GaMn [P213] by HISS → density of electronic states g(E) within roughly 0.2 eV on either side of the Fermi level 0.424 states/eV per atom, spin polarisation in the vicinity of the Fermi level -42.87 %, maximum atom-resolved spin moment 4.353 Bohr magnetons
ZnHfMg [P4/nmm] by DFT (PBEsol) → density of electronic states g(E) within roughly 0.2 eV on either side of the Fermi level 0.598 states/eV per atom
Al5PtNbTi [Pmm2] by r2SCAN+rVV10 → density of electronic states g(E) within roughly 0.2 eV on either side of the Fermi level 0.455 states/eV per atom
YMnPb [P63/mmc], on the lattice of ScMnPb by vdW-DF → density of electronic states g(E) within roughly 0.2 eV on either side of the Fermi level 0.831 states/eV per atom, spin polarisation in the vicinity of the Fermi level -50.93 %, maximum atom-resolved spin moment 3.373 Bohr magnetons
Hf2TiCN2 [I4/mmm], on the lattice of Hf2ZrCN2 by DFT (PBEsol) → density of electronic states g(E) within roughly 0.2 eV on either side of the Fermi level 0.294 states/eV per atom, directionally averaged bare plasma frequency 5.888 eV, unscreened plasma energy in the basal plane 6.727 eV, ħω_p,c 3.673 eV, orientationally averaged ρλ figure of merit 10.67 10⁻¹⁶ Ω m², in-plane ρλ product 8.513 10⁻¹⁶ Ω m²
In2Pb2STe4 [R3m], at the lattice parameters of Pb2Bi2STe4 by r2SCAN meta-GGA → density of electronic states g(E) within roughly 0.2 eV on either side of the Fermi level 0.265 states/eV per atom
HgPdZr4 [P4/mmm] by DFT (PBEsol) → density of electronic states g(E) within roughly 0.2 eV on either side of the Fermi level 0.805 states/eV per atom, G_VRH 39.85 GPa, E_VRH 107.9 GPa, elastic constant C11 182.8 GPa, elastic constant C12 80.43 GPa, elastic constant C13 113.5 GPa
Ru2LaGeP [I4mm], at the lattice parameters of SrRu2GeP by MS-PBEl → density of electronic states g(E) within roughly 0.2 eV on either side of the Fermi level 0.456 states/eV per atom
AgYSi [P-62m] by OFR2 → density of electronic states g(E) within roughly 0.2 eV on either side of the Fermi level 0.143 states/eV per atom
platinum ditelluride (PtTe2) [P-3m1], -2.4% (0001) biaxial strain, out-of-plane dimension fixed by v2-sregTM → density of electronic states g(E) within roughly 0.2 eV on either side of the Fermi level 0.410 states/eV per atom, mean carrier speed at the Fermi energy 5.264 10⁵ m/s
dinickel silicide (Ni2Si) [P-62m] by DFT-LDA → density of electronic states g(E) within roughly 0.2 eV on either side of the Fermi level 0.390 states/eV per atom
GaNiTi4C2 [P-6m2] by DFT (PBEsol) → density of electronic states g(E) within roughly 0.2 eV on either side of the Fermi level 0.498 states/eV per atom, G_VRH 92.60 GPa, E_VRH 234.3 GPa, elastic constant C11 301.9 GPa, elastic constant C12 84.43 GPa, elastic constant C13 113.5 GPa
AgPdSrMg [R3m] by WC → density of electronic states g(E) within roughly 0.2 eV on either side of the Fermi level 0.373 states/eV per atom, mean carrier speed at the Fermi energy 7.831 10⁵ m/s
CuIr2Ta [P4/mmm], at the lattice parameters of TaCo2Cu by SG4 → density of electronic states g(E) within roughly 0.2 eV on either side of the Fermi level 0.135 states/eV per atom, directionally averaged bare plasma frequency 4.067 eV, unscreened plasma energy in the basal plane 4.209 eV, ħω_p,c 3.768 eV, orientationally averaged ρλ figure of merit 23.38 10⁻¹⁶ Ω m², in-plane ρλ product 22.02 10⁻¹⁶ Ω m²
ZnW [P21/m] by DFT (PBEsol) → density of electronic states g(E) within roughly 0.2 eV on either side of the Fermi level 0.324 states/eV per atom, directionally averaged bare plasma frequency 4.276 eV, orientationally averaged ρλ figure of merit 16.26 10⁻¹⁶ Ω m²
In5CoLu [P4/mmm] by r2SCAN meta-GGA → density of electronic states g(E) within roughly 0.2 eV on either side of the Fermi level 0.331 states/eV per atom
GaRhHfMg [F-43m] by DFT (PBEsol) → density of electronic states g(E) within roughly 0.2 eV on either side of the Fermi level 0.497 states/eV per atom, mean carrier speed at the Fermi energy 4.687 10⁵ m/s, G_VRH 42.00 GPa, E_VRH 113.8 GPa, elastic constant C11 155.5 GPa, elastic constant C12 117.6 GPa
SnInIr2 [P4/mmm] by LAK → density of electronic states g(E) within roughly 0.2 eV on either side of the Fermi level 0.255 states/eV per atom
SnPd2Y [Fm-3m] by SOGGA → density of electronic states g(E) within roughly 0.2 eV on either side of the Fermi level 0.508 states/eV per atom, mean carrier speed at the Fermi energy 5.082 10⁵ m/s
Y2B [R-3m] by HSE06 hybrid DFT → density of electronic states g(E) within roughly 0.2 eV on either side of the Fermi level 0.775 states/eV per atom, mean carrier speed at the Fermi energy 2.632 10⁵ m/s
VFeSb [P63/mmc] by WC → density of electronic states g(E) within roughly 0.2 eV on either side of the Fermi level 1.331 states/eV per atom
Ti3Zr3C4 [C2] by DFT (PBEsol) → density of electronic states g(E) within roughly 0.2 eV on either side of the Fermi level 0.623 states/eV per atom, G_VRH 81.98 GPa, E_VRH 215.3 GPa, Hill-averaged Poisson ratio 0.313, longitudinal sound velocity vl (polycrystalline) 7.236 km/s, transverse elastic wave velocity in the polycrystal 3.775 km/s
RhIr2 [I4/mmm] by vdW-DF2 → density of electronic states g(E) within roughly 0.2 eV on either side of the Fermi level 1.273 states/eV per atom, mean carrier speed at the Fermi energy 5.119 10⁵ m/s
anti-CdI2-type Ti2O [P-3m1] by WC → density of electronic states g(E) within roughly 0.2 eV on either side of the Fermi level 0.354 states/eV per atom, mean carrier speed at the Fermi energy 3.888 10⁵ m/s
Ge3Pb5 [P-43m] by r2SCAN meta-GGA → density of electronic states g(E) within roughly 0.2 eV on either side of the Fermi level 0.189 states/eV per atom
Y2Sc2O [P4/mmm] by BEEF-vdW → density of electronic states g(E) within roughly 0.2 eV on either side of the Fermi level 1.140 states/eV per atom, G_VRH 42.89 GPa, E_VRH 106.4 GPa, elastic constant C11 98.44 GPa, elastic constant C12 33.62 GPa, elastic constant C13 58.91 GPa
PtCu3 [Pm-3m], +2.4% biaxial strain in the (001) plane, other dimensions held by DFT (PBEsol) → density of electronic states g(E) within roughly 0.2 eV on either side of the Fermi level 0.489 states/eV per atom, mean carrier speed at the Fermi energy 5.527 10⁵ m/s, strain energy 16.46 meV/atom, mean in-plane stress (negative in compression) 8.761 GPa
zirconium monoarsenide (ZrAs) [P63/mmc], initial structure: NiAs type by DFT-LDA → density of electronic states g(E) within roughly 0.2 eV on either side of the Fermi level 0.604 states/eV per atom, mean carrier speed at the Fermi energy 4.192 10⁵ m/s, E − E(P63/mmc) 86.42 meV/atom
Al2Pd [Fm-3m], +2.25% [110]/[001] shear strain by TM → density of electronic states g(E) within roughly 0.2 eV on either side of the Fermi level 0.386 states/eV per atom, mean carrier speed at the Fermi energy 10.48 10⁵ m/s, strain energy 0.585 meV/atom, shearing stress 0.706 GPa
Lu2Pd2PBiO2 [P4mm], at the lattice parameters of La2Pd2PBiO2 by DFT (PBEsol) → density of electronic states g(E) within roughly 0.2 eV on either side of the Fermi level 0.613 states/eV per atom
zirconium ditelluride (ZrTe2) [P63mc], at the lattice parameters of TiTe2 by HSE06+D3(BJ) → density of electronic states g(E) within roughly 0.2 eV on either side of the Fermi level 0.306 states/eV per atom
Cr8Mo [I4/mmm] by HSE06 hybrid DFT → density of electronic states g(E) within roughly 0.2 eV on either side of the Fermi level 0.435 states/eV per atom